First-principles data

r²SCAN on r²SCAN+rVV10 geometries predicts that a surface S atom (bonded to H and Zn, and to Al of the adsorbate; donating an H bond to S; level with the adsorbate-free surface's top heavy atom; one of 2 alike) beside the adsorbed product of the step S-H* + AlMe3 → S-AlMe2* + CH4 on zinc-blende ZnS(110) at one H2S per top Zn, of which 1/3 have split into SH and H (surface coverage 0.82 nm⁻²) (remark: the surface is metastable, as it has a lower form; the product may have lower forms) has a ground-state Bader charge of S of -0.67 e, a final-state Bader charge of S, including the core-hole charge of -0.46 e and a difference between the highest and lowest initial-state S 2p3/2 shifts of like atoms of 0.13 eV. r²SCAN gives S_i migration in tantalum disilicide in #180 (stable configuration: substitutional S plus the Si it ejects, evaluated at the highest-energy saddle for three-dimensional diffusion, 4 Si and 2 Ta around S, host Si shifted out of lattice positions) a Bader charge on S of -1.74 e and a V_Bader(S) of 15.9 Å³. r²SCAN predicts that S_i migration in titanium in #194 (highest-energy transition state of 3D migration, S neighboring 6 Ti, host Ti off-site) has a Bader charge on S of -1.74 e and a V_Bader(S) of 19.6 Å³.